Calculated properties

With r²SCAN+rVV10, we obtain for a rhombohedral Br3 I3 Nb1 Tl1(11-23) slab [No. 146] a surface energy of 0.17 J/m². With HSE06, we obtain for triclinic Ag1 As1 Ga1 Ge2 P3 [No. 1] (temperature: 300, grain: 50) a lattice thermal conductivity in its best direction at 300 K by the Boltzmann equation in HSE06 of 16.47 W/(m K), a mean lattice thermal conductivity with one isotope of each element at 300 K by the Boltzmann equation in HSE06 of 15.23 W/(m K), a share of the heat-carrying phonons' scattering that is by four-phonon collisions at 300 K by the Boltzmann equation in HSE06 of 8.9 %, a free path beyond which half of the heat is carried at 300 K by the Boltzmann equation in HSE06 of 306.5 nm, a lattice thermal conductivity along a at 300 K by the Boltzmann equation in HSE06 of 15.18 W/(m K) and a lattice thermal conductivity along b at 300 K by the Boltzmann equation in HSE06 of 16.30 W/(m K).